Simulation summary

compound  space group  system  functional  remark  result
KScO2  P63/mmc  at 10 GPa  rSCAN  -  computed E<sub>g</sub> 4.34 eV
BaCaMg<sub>4</sub>As<sub>4</sub>  No. 67  -  PET-MAD-S 1.6 (machine-learned potential)  -  volume 24.6 A^3/atom
AuCl<sub>3</sub>  No. 14  +0.5% biaxial strain in the (001) plane  rev-vdW-DF2  -  E<sub>strain</sub> -0.041 meV/atom; average in-plane stress (tensile positive) 0.072 GPa
WAu7  I4/mmm  -  PET-OMat-S (machine-learned potential)  without LO-TO splitting  highest optical phonon frequency at Γ 144 cm⁻¹
SrLaInO<sub>4</sub>  No. 107  -  WC  -  lowest zone-center optical phonon frequency (negative if imaginary) -106.8 cm⁻¹
Cs<sub>2</sub>ZnSi  No. 63  -  DFT-PBEsol  -  formation energy per atom -0.02 eV/atom
Ni<sub>3</sub>Se<sub>4</sub>  No. 12  on the lattice of Pd3Se4  DFT (r2SCAN)  -  average nearest-neighbor distance ⟨d<sub>NN</sub>⟩ 2.459 Å; average Ni-site bond length (first coordination sphere) 2.626 Å
Cu2HgGeSeTe3  Cm  +2.4% biaxial strain in the (001) plane  DFT (r2SCAN)  -  maximum distance from Hg to its first-shell neighbors 2.878 Å; relative change in the (001) interplanar spacing -3.102 %